1. ZnMn3O(PO4)3 (P21/m): r2SCAN+U nearest-neighbour P–O distance 1.50 angstrom, nearest-neighbour Mn–O distance 1.84 angstrom, nearest-neighbour Zn–O distance 1.96 angstrom
2. Ag3BiF7 (Cm): r2SCAN meta-GGA nearest-neighbour Bi–F distance 2.14 angstrom, nearest-neighbour Ag–F distance 2.16 angstrom
3. orthorhombic Zr$_{5}$Sb (Cmmm, #65): r2SCAN meta-GGA nearest-neighbour Zr–Sb distance 3.08 angstrom, Zr–Zr nearest-neighbor distance 3.08 angstrom
4. tetragonal ordered SrSe$_{0.25}$S$_{0.75}$ (P4/mmm, #123): r2SCAN+rVV10 nearest-neighbour Sr–S distance 2.98 angstrom, nearest-neighbour Sr–Se distance 3.04 angstrom
5. cubic K$_{2}$HoNpO$_{6}$ (Fm$\bar{3}$m, #225): r2SCAN meta-GGA nearest-neighbour Np–O distance 2.01 angstrom, nearest-neighbour Ho–O distance 2.23 angstrom, nearest-neighbour K–O distance 3.00 angstrom
6. orthorhombic Y$_{2}$Ni$_{2}$Ag (Cmmm, #65): r2SCAN meta-GGA Ni–Ni nearest-neighbor distance 2.37 angstrom, nearest-neighbour Ni–Ag distance 2.76 angstrom, nearest-neighbour Y–Ni distance 2.81 angstrom
7. triclinic Hf$_{2}$ON$_{2}$ (P1, #1): r2SCAN meta-GGA nearest-neighbour Hf–N distance 2.05 angstrom, nearest-neighbour Hf–O distance 2.12 angstrom
8. orthorhombic Ba$_{2}$CeGaS$_{5}$ (Cmc2$_{1}$, #36): r2SCAN+rVV10 nearest-neighbour Ga–S distance 2.22 angstrom, nearest-neighbour Ce–S distance 2.72 angstrom, nearest-neighbour Ba–S distance 3.12 angstrom
9. orthorhombic ScNi$_{4}$Ga (Cmmm, #65): r2SCAN meta-GGA nearest-neighbour Ni–Ga distance 2.37 angstrom, Ni–Ni nearest-neighbor distance 2.40 angstrom, nearest-neighbour Sc–Ni distance 2.69 angstrom
10. tetragonal SrMgSi$_{2}$P$_{4}$ (I$\bar{4}$, #82): r2SCAN meta-GGA nearest-neighbour Si–P distance 2.22 angstrom, nearest-neighbour Mg–P distance 2.69 angstrom, nearest-neighbour Sr–P distance 2.96 angstrom
11. tetragonal Mg$_{14}$CoCrO$_{16}$ (P4/mmm, #123): r2SCAN+U nearest-neighbour Mg–O distance 2.01 angstrom, nearest-neighbour Cr–O distance 2.06 angstrom, nearest-neighbour Co–O distance 2.11 angstrom
12. monoclinic BaCoO$_{3}$ (C2, #5): r2SCAN+U nearest-neighbour Co–O distance 1.84 angstrom, nearest-neighbour Ba–O distance 2.74 angstrom